Simulation summary

| Crystal | Symmetry | Functional | Result |
|---|---|---|---|
| monoclinic SrAgBiS3 | P2_1/m | HSE06 | mean nearest-neighbour (NN) distance of sulfur for a coordination number of 5 2.876 Å |
| tetragonal NbFe2Pt | P4/mmm | r2SCAN | net magnetic moment μ 0.73 μB per atom |